DFT results

r²SCAN+rVV10 predicts that PrLiTe (space group No. 139) has a bulk modulus of 48 GPa.